Crystal & System & Theory & Remark & Result \\
\hline
β-Si3N4(0001) with 6.0 NH2 and 6.0 NH per nm² & reaction N-H* + SiHCl3 → N-SiHCl2* + HCl (first ligand exchange), 1.50 nm² cell & RPBE//r²SCAN+rVV10 & r2SCAN+rVV10 missed its lab check on barriers; a lower path may exist & ΔE‡ (from the adsorbed state) 0.35 eV; effective energy barrier including the desorption step (largest climb from any state to any later state) 0.75 eV \\
CuCl surface with (110) orientation & ligand transfer Cl* + Htfac → tfac* + HCl (tfac = trifluoroacetylacetonate), which hands tfac to a top Cu atom (originally bonded to 3 Cl), 1.60 nm^2 surface supercell & r²SCAN+rVV10 & this method missed its lab check on barriers; no saddle was found; the whole slab distorted, so it may not be the real surface & barrier height measured from the adsorbed state 2.09 eV \\